DFT results

Formula & Symmetry & Case & Theory & Remark & Result \\
\hline
ordered ZrS$_{1.5}$Te$_{0.5}$ & #156 & - & r²SCAN+rVV10 & - & near-Fermi-level density of states (DOS, window half-width ≈ 0.2 eV) 0.422 states/eV per atom \\
ordered FeSe$_{0.5}$Te$_{0.5}$ & #187 & - & revPBE & - & near-Fermi-level density of states (DOS, window half-width ≈ 0.2 eV) 1.063 states/eV per atom; DOS spin polarization near E$_{F}$ -49.65 %; maximum spin magnetic moment on a single atom 2.334 μ_B \\
TiNbO$_{4}$ & #65 & - & r2SCAN meta-GGA & - & near-Fermi-level density of states (DOS, window half-width ≈ 0.2 eV) 0.541 states/eV per atom \\
Ta$_{2}$TiN$_{3}$ & #174 & - & DFT (PBEsol) & - & near-Fermi-level density of states (DOS, window half-width ≈ 0.2 eV) 0.240 states/eV per atom \\
TaSnS$_{2}$Se$_{2}$ & - & freestanding sheet & MS2 & - & near-Fermi-level density of states (DOS, window half-width ≈ 0.2 eV) 0.410 states/eV per atom \\
L10 PtPd & P4/mmm & -1% biaxial strain in the (001) plane & DFT (PBEsol) & - & near-Fermi-level density of states (DOS, window half-width ≈ 0.2 eV) 1.823 states/eV per atom; E$_{strain}$ 2.337 meV per atom; mean in-plane normal stress in the tension-positive convention -2.348 GPa \\
AuCuIn & F-43m & on the lattice of AuAgIn & r2SCAN meta-GGA & - & near-Fermi-level density of states (DOS, window half-width ≈ 0.2 eV) 0.410 states/eV per atom \\
CoAg & #156 & -1.5% isotropic strain within the (0001) plane & r2SCAN meta-GGA & - & near-Fermi-level density of states (DOS, window half-width ≈ 0.2 eV) 0.472 states/eV per atom; avg. Fermi velocity v$_{F}$ 5.820 10⁵ m/s; DOS spin polarization near E$_{F}$ -44.70 %; maximum spin magnetic moment on a single atom 1.907 μ_B \\
WN & #194 & - & DFT (PBEsol) & - & near-Fermi-level density of states (DOS, window half-width ≈ 0.2 eV) 0.396 states/eV per atom; avg. Fermi velocity v$_{F}$ 8.042 10⁵ m/s \\
TaWS$_{2}$Se$_{2}$ & #156 & - & vdW-DF-cx & - & near-Fermi-level density of states (DOS, window half-width ≈ 0.2 eV) 0.431 states/eV per atom \\
ordered Zr$_{0.5}$Ti$_{0.5}$Pb & #51 & +1% axial strain in the [100] direction & LAK & - & near-Fermi-level density of states (DOS, window half-width ≈ 0.2 eV) 0.380 states/eV per atom \\
antiperovskite Sc$_{3}$InC & - & - & DFT (PBEsol) & doubtful & near-Fermi-level density of states (DOS, window half-width ≈ 0.2 eV) 0.153 states/eV per atom \\
Ba$_{2}$PbGeO$_{6}$ & #123 & - & r²SCAN+rVV10 & - & near-Fermi-level density of states (DOS, window half-width ≈ 0.2 eV) 0.277 states/eV per atom \\
TaVSe2Te2 & P-6m2 & on the lattice of TaNbSe2Te2 & r2SCAN meta-GGA & - & near-Fermi-level density of states (DOS, window half-width ≈ 0.2 eV) 0.727 states/eV per atom; DOS spin polarization near E$_{F}$ 15.04 %; maximum spin magnetic moment on a single atom 1.367 μ_B \\
Fe$_{5}$Co$_{2}$ & #69 & +1.6% isotropic strain within the (001) plane & DFT (PBEsol) & doubtful & near-Fermi-level density of states (DOS, window half-width ≈ 0.2 eV) 0.806 states/eV per atom; E$_{strain}$ 5.683 meV per atom \\
MoReS$_{3}$Te & #156 & external pressure of 2 GPa & SCAN & - & near-Fermi-level density of states (DOS, window half-width ≈ 0.2 eV) 0.352 states/eV per atom; DOS spin polarization near E$_{F}$ 47.46 %; maximum spin magnetic moment on a single atom 0.631 μ_B \\